Simulation summary

crystal; space group; case; functional; remark; result
amorphous InGaZnO₄ quenched at 270 K/ps; -; O atom (bonded to 1 Ga and 3 Zn at 1.88 to 2.03 Å), defect-free, quenched sample 6; HSE06 on r2SCAN geometries; "such values missed their lab check; a learned potential made the glass"; oxygen-17 quadrupolar coupling C_Q 2.26 MHz
NMe3 adsorbed on bare CoSi2(111), ending in a Si-Co-Si trilayer; -; coverage 0.91 per nm², intact; rev-vdW-DF2; -; length of the shortest adsorbate-to-surface N-Si bond 2.08 Å
gas-phase dissociative electron attachment e⁻ + Al(dmae) → Al⁻ + dmae; -; dmae: 2-dimethylaminoethoxo; r2SCAN-D4//ωB97X-D3(BJ); not checked against measurements; 0 K thermochemical threshold energy 4.32 eV
substitutional nitrogen impurity (N_O) in amorphous In-Ga-Zn-O of composition In:Ga:Zn = 1:4:1; -; at an O site originally bonded to Ga at 1.88 Å, Ga at 1.89 Å, Ga at 2.00 Å, Fermi level at the conduction band minimum, against ½N2 and ½O2; HSE; "a learned potential made the glass; not checked against measurements, and a related check on crystals missed; one site in one model; may include the glass's own relaxation; includes a lasting rearrangement of the glass"; defect formation energy E^f[X^q] for q = +1 6.32 eV
clean (111) surface of copper; -; "reaction [C4H10O3P]* + MoO2Cl2 → Cl* + [C4H10O3P]MoO2Cl* at a full inhibitor layer of butylphosphonic acid (bound by BuPO3H2 → PC4H10O3* + ½ H2; 5.4 per nm²), 1.48 nm² cell, gas at 10 Pa"; transition-state theory on r2SCAN+rVV10; "not checked against measurements; a chelated product may be lower; a higher saddle may lie on the way; from a constrained structure, not a true saddle; the product can fall back, so it assumes a further step that takes 1 s; the top may be a constrained point on the way into the layer; with estimated vibrations"; "log10(r_net / s⁻¹) per site at 250 °C, competing reactions neglected -10.2; log10(r_net / s⁻¹) per site at 400 °C, competing reactions neglected -10.8; log10(r_net / s⁻¹) per site at 550 °C, competing reactions neglected -11.2"
cation-deficient wurtzite Al₀.₇₅Sc₀.₂₅N with 2.08% of cation sites vacant to compensate Ge on 6.25% of cation sites; -; stress-free, one quasi-random Al32Sc12Ge3N48 cell, single domain; r²SCAN; not checked against measurements; "C11 318 GPa; C12 140 GPa; C13 114 GPa; C33 244 GPa; C44 98 GPa"
reaction [CuCl]4(g) → 4 CuCl(s); -; -; r2SCAN+rVV10//rev-vdW-DF2; this method missed its lab check, putting depositions too far uphill; "reaction energy from total electronic energies -1.72 eV; ΔG_rxn (200 °C, each gas at 1 bar) -0.92 eV; ΔG_rxn (300 °C, each gas at 1 bar) -0.77 eV; ΔG_rxn (400 °C, each gas at 1 bar) -0.62 eV"
a free-standing (011) film of 12 cation layers cut from polar orthorhombic (Pca21) HfO2; -; polar axis c, with 3 H2O taken up on each face and 1 × (H⁺ taken off on the positive face and H⁺ added on the negative face) per 37 Å² cell; r2SCAN+rVV10; not checked against measurements; "average bond length d_avg of O coordinated to 3 metal atoms at the surface with negative polarization charge 2.10 Å; mean QTAIM charge of O coordinated by 3 cations at the negative-polarization surface -1.31 e; mean bond distance of OH with 1 neighboring cation at the surface with negative polarization charge 2.07 Å; average Bader charge q_B of OH attached to 1 cation on the negatively polarised face -0.67 e; average bond length of OH coordinated to 2 cations on the negatively polarized surface 2.20 Å; Bader charge averaged over OH species bonded to 2 cations at the surface with negative bound charge -0.71 e"
bare Ru(0001); -; "reaction Ru(EtCp)(dmpd) → C14H19Ru* + H* (by C-H scission; Ru(EtCp)(dmpd) = (2,4-dimethylpentadienyl)(ethylcyclopentadienyl)ruthenium) at a full inhibitor layer of pyridine (bound by pyridine → pyridine*; 2.5 per nm²), 1.57 nm² cell, gas at 10 Pa"; transition-state theory on optB88-vdW//r2SCAN+rVV10; "not checked against measurements; assumes that the H is carried off; with estimated vibrations"; "log10(r_net / s⁻¹) per site at 150 °C, competing reactions neglected -14.3; log10(r_net / s⁻¹) per site at 250 °C, competing reactions neglected -11.8; log10(r_net / s⁻¹) per site at 350 °C, competing reactions neglected -10.0"
a-InGaZnO (In:Ga:Zn = 5:1:6); -; "Zn atom (bonded to 4 O; 3.26 Å from the defect) at interstitial H (charge -1; as a hydroxyl; nearest metals Zn at 2.4 Å, Zn at 2.5 Å, In at 2.7 Å, Zn at 2.9 Å and Zn at 3.3 Å)"; HSE06 on r2SCAN geometries; "such values missed their lab check; a learned potential made the glass; it may ionize in a larger cell; metals trap two of the electrons, and in HSE06 such forms are almost never as stable as charge +1"; ⁶⁷Zn C_Q -24.2 MHz
ZrN(100)-supported Au_3 cluster (bare support); -; lowest form found, unreacted with the surface; r2SCAN+rVV10; "this method missed its lab check; the program warned about an electronic state"; single-atom removal energy, referenced to an isolated adatom on the surface 0.08 eV
gas-phase dissociation AcOEt⁺ → CH3CH2OCO + CH3⁺; -; parent molecule: ethyl acetate; ωB97M-V//ωB97X-D3(BJ); not checked against measurements; energy change on dissociation at 0 K 3.88 eV
polar orthorhombic (Pca21) HfO₂ with Sn on 25% of the cation sites; -; stress-free, one quasi-random Hf24Sn8O64 cell, uniform polarization reversal through the tetragonal structure; GGA-PBEsol; "not checked against measurements; the tetragonal structure is distorted"; "barrier height for polarization switching 58.2 meV per formula unit; energy difference between the reversed and initial states at fixed dopant positions -0.3 meV per formula unit; switched charge density along c divided by two (P_s) 45.1 μC/cm2"
CO2 adsorbed on bare α-quartz SiO2(0001), closed by siloxane bridges; -; coverage 0.70 per nm², intact; r2SCAN+rVV10; -; "adsorbate net charge from Bader analysis -0.01 e; vacuum energy level shift on adsorption 0.01 eV"
CH3CH2O adsorbed on Rh(111) precovered with 6.0 Cl per nm²; -; 1.01 nm² cell; optB88-vdW//rev-vdW-DF2; the same calculation in rev-vdW-DF2 missed its lab check on clean surfaces; "ΔE_f (vs. CH₄(g), H₂O(g), H₂(g)) 1.39 eV; ΔE_ads relative to the clean surface (positive = weaker adsorption) 0.29 eV"
gaseous (1,5-cyclooctadiene)(ethylcyclopentadienyl)iridium (Ir(EtCp)(cod)); -; "C atom (bonded to H, 2 C and Ir; C-C 1.43 Å, C-Ir 2.24 Å; one of 2 alike), isolated molecule"; PBEsol ΔSCF on r2SCAN+rVV10 geometries; its lab check passed, but lacked some of these elements; "binding energy E_b of the carbon 1s level with respect to the vacuum level on a scale anchored to one measured peak 290.03 eV; C 1s binding energy shift relative to C bonded to 4 H in gas-phase CH₄ -0.81 eV"
monoclinic Ga₂O₃ (β phase, C2/m) with a substitutional Zr density of 6.3×10²⁰/cm³ (1.67% of the Ga lattice sites); -; periodic array of neutral dopants, site beside 6 O, at the undoped r2SCAN lattice, no spin-orbit coupling; r²SCAN; not checked against measurements; "E_F − E_C (rigid-band approximation, undoped host at the same electron concentration) 0.838 eV; Fermi-level density of states N(E_F) for the same number of electrons in rigid host bands 1.4e+21 per eV per cm³"
TiO₂ in the rutile structure; -; (110) film at 0% biaxial strain, space group P42/mnm, the ideal rutile cell's axes a ≤ b; PBEsol on r2SCAN+rVV10 geometries; this method missed its lab check; "electronic contribution to the permittivity along a 7.40; optical dielectric constant along the b axis 7.40; c-axis electronic dielectric constant 8.85"
clean Si(100)-p(2×2) buckled-dimer surface after addition of 5.1 HF per nm²; -; recoil ejection of H from the surface, kick along the outward normal to the H atom, which has 1 H-Si bond to the surface and is outermost, 1.18 nm² cell at 0 K; r2SCAN molecular dynamics; not checked against measurements; "estimated final outward KE of ejected H following a recoil of 3.707 eV 0.09 eV; estimated final outward KE of ejected H following a recoil of 5.213 eV 1.65 eV"
cristobalite-like GeSe₂; I-42d; Sn_Ge center; r2SCAN+rVV10 with HSE06 band edges; -; "maximum stable charge state 0.00 e; lowest charge state that is stable -2 e"
gas-phase dissociative electron attachment e⁻ + InMe2(NH2) → InMe(NH2)⁻ + CH3; -; -; r2SCAN-D4//ωB97X-D3(BJ); "not checked against measurements; a structure keeps a stray imaginary mode"; 0 K thermochemical threshold energy 1.03 eV
wurtzite GaN with Ca on 8.33% of the cation sites and Hf on 8.33% of the cation sites; -; (0001) film at +2% biaxial strain, one quasi-random Ga40Ca4Hf4N48 cell; LDA; not checked against measurements; "a-axis lattice parameter 3.300 Å; unit-cell dimension along the c axis 5.104 Å"
electron-impact cracking of SnF₂(NH₂) gas to SnF(NH₂)⁺ + F + 2e⁻; -; -; r2SCAN-D4//ωB97X-D3(BJ); not checked against measurements; 0 K thermochemical threshold energy 12.12 eV
threefold-coordinated Ga atom with one dangling bond and three N neighbours, near the interface between Al₂O₃ and Al₀.₂₅Ga₀.₇₅N(0001); -; 0.9 Å into the Al0.25Ga0.75N from interface 1, the Ga face, (0001), of Al0.25Ga0.75N against Al2O3, total charge 0, reaction: Ga• + HCl → Ga-Cl + H; HISS + transition-state theory with a kT/h prefactor; "one path at one site in one model; not checked against measurements"; "log10 k_−1 (k_−1 in s⁻¹, reverse step, ZPE-corrected) at 125 °C 4.0; log10 k_−1 (k_−1 in s⁻¹, reverse step, ZPE-corrected) at 400 °C 7.9"
gas-phase abstraction Ru(EtCp)(dmpd) + CH3 → Ru(CH3C(CH2)CHC(CH2)CH2)(EtCp) + CH4; -; dmpd: 2,4-dimethylpentadienyl; ωB97X-D3(BJ); -; "Δ‡S at 298 K and 1 bar (doublet PES, referenced to separated reactants) -130.6 J/(mol K); zero-point energy of the doublet transition state relative to the separated reactants -3.3 kJ mol⁻¹"
a-InGaZnO (In:Ga:Zn = 1:2:1); -; "O atom (bonded to 1 In and 2 Ga; 2.49 Å from the defect) at an O vacancy holding one H (charge -1; as H on metal; the missing O was bonded to 1 In, 2 Ga and 1 Zn; nearest metals Ga at 1.8 Å, In at 2.0 Å, In at 2.2 Å, Zn at 2.5 Å and In at 3.2 Å)"; LAK on r2SCAN geometries; "such values missed their lab check; a learned potential made the glass; the structure isn't a minimum in HSE06; metals trap two of the electrons, and in HSE06 such forms are almost never as stable as charge +1"; oxygen-17 quadrupolar coupling C_Q 4.76 MHz
junction of two B20-phase CoSi(001) electrodes separated by a layer of O with an areal density of 28.6 atoms nm⁻²; -; listed from the bottom up, close-packed rows parallel; r²SCAN; "this method missed its lab check; an idealized interface; the parted faces rebuild; a lower structure may exist"; W_sep at the weakest cut 0.87 J/m2
gaseous ZrMe; -; name: methylzirconium; binary-encounter-Bethe (BEB) theory on Hartree-Fock orbitals with an ωB97M-V threshold; "not checked against measurements; Hartree-Fock's electronic state may differ from DFT's; a ground state's spin is unsure"; "peak electron-impact TICS 9.66 Å²; energy of the electron-impact ionisation cross-section maximum 54 eV"
NH₂/NH-terminated β-Si₃N₄(0001) with 6.0 NH₂ nm⁻² and 6.0 NH nm⁻²; -; "F atom (bonded to Si of the surface; accepting an H bond from N) of reacted MoF6 (split into F5H2MoN (with NH2 from the slab, with no bond to the surface) and F (on Si)), coverage 0.67 per nm²"; PBEsol ΔSCF on r2SCAN+rVV10 geometries; "not checked against measurements; other products may be lower"; F 1s core-level shift (CLS) from the line of F bound to Mo in gas-phase MoF₆ -3.44 eV
cleavage of the VF₃–F bond in gas-phase VF₄; -; -; ωB97M-V//ωB97X-D3(BJ); "not checked against measurements; a structure keeps a stray imaginary mode"; BDE(0 K) 4.52 eV
gas-phase reaction MnI2 → MnI + I; -; -; ωB97M-V//PBE0-D3(BJ); -; "bond strength as the dissociation enthalpy at T = 298 K 311.3 kJ mol⁻¹; reaction free energy at 298 K and 1 bar 273 kJ mol⁻¹; reaction free energy at 500 K and 1 bar 246 kJ mol⁻¹; reaction free energy at 700 K and 1 bar 218 kJ mol⁻¹"
oxygen vacancy (V_O) close to the interface between amorphous Al₂O₃ and amorphous In₃GaZn₂O₈; -; 1.3 Å into the amorphous In3GaZn2O8 from interface 1, total charge +2, reaction: H in the O vacancy + H on a nearby anion → the vacancy + H2; HISS + transition-state theory with a kT/h prefactor; "one path at one site in one model; not checked against measurements"; "log10(k_f/s⁻¹) with zero-point energy correction at 125 °C -2.4; log10(k_f/s⁻¹) with zero-point energy correction at 400 °C 4.1; log10 k_−1 (k_−1 in s⁻¹, reverse step, ZPE-corrected) at 125 °C 6.2; log10 k_−1 (k_−1 in s⁻¹, reverse step, ZPE-corrected) at 400 °C 9.2"